Calculated properties

SevenNet-0 (machine-learned potential) predicts that Mn2CoSn3 (space group Cmmm) has an E_f of -0.05 eV/atom.
SevenNet-l3i5 (machine-learned potential) predicts that Cu2RuW (space group Ama2) has a G_VRH of 50.12 GPa, a Young's modulus (Voigt–Reuss–Hill average) of 140.2 GPa, a Voigt-Reuss-Hill Poisson ratio ν_VRH of 0.399, a longitudinal acoustic velocity (polycrystalline average) of 4.844 km/s, a polycrystalline shear wave velocity of 1.988 km/s and a Debye temperature from elastic constants of 281.4 K.
HSE06 hybrid DFT gives WAlB4 (space group P6/mmm) a cell volume per atom of 8.6 Å^3/atom.
HSE06 hybrid DFT gives ZnCuAgSiSe4 (space group I-4) a cell volume per atom of 22.9 Å^3/atom.
AM05 predicts that hexagonal vanadium disilicide has a N(E) within ~0.4 eV of EF of 0.470 states/eV per atom.
GGA-PBEsol predicts that YLi3As2 (space group P-3m1) has a G_VRH of 48.97 GPa, a Young's modulus (Voigt–Reuss–Hill average) of 114.8 GPa, an elastic tensor component C11 of 132.6 GPa, an elastic tensor component C12 of 23.96 GPa, an elastic tensor component C13 of 23.01 GPa and an elastic tensor component C33 of 120.5 GPa.
DFT-LDA predicts that Al4In3SbAs6 (space group Cm) (remark: doubtful: it includes the strain energy of another functional's geometry) has an E_f of -0.30 eV/atom.
GGA-PBEsol gives LuPd2Ga2 (space group I4/mmm) a N(E) within ~0.2 eV of EF of 0.572 states/eV per atom, an intraband plasma frequency ωp (isotropic average) of 4.739 eV, an ab-plane unscreened plasma frequency of 4.328 eV, a Drude plasma energy ħω_p along the c axis of 5.468 eV, a product of resistivity and electron mean free path, averaged over directions of 12.87 10⁻¹⁶ Ω m² and a basal-plane ρλ of 13.27 10⁻¹⁶ Ω m².
r2SCAN meta-GGA predicts that GaNbHf2 (space group P4/mmm) has a lattice constant a of 3.457 Å, a length of lattice vector c of 6.393 Å, a mass density of 11.29 g cm⁻³ and a mean NN distance of 2.919 Å.
r2SCAN meta-GGA gives ordered Cs0.6Li0.4Cl (space group Imm2) (at the lattice parameters of Cs3Li2Br5) (remark: without LO-TO splitting) a highest phonon wavenumber at q = 0 (without LO–TO splitting) of 368 cm-1.
r2SCAN meta-GGA predicts that BeK2O2 (space group I4/mmm) has a cell volume per atom of 18.1 Å^3/atom.
GGA-PBEsol gives Ga3BP4 (space group Pmm2) a compression modulus of 98 GPa.